Computed values

Q: What does r²SCAN+rVV10 give for GaSe2 in P1, #1?
A: The averaged Ga self-IFC is 152 N/m and the averaged Se self-IFC is 123 N/m.

Task: estimate the r²SCAN+rVV10 result for BaPo in Fm-3m.
Answer: isochoric specific heat capacity (298 K) 0.143 kJ/(kg K)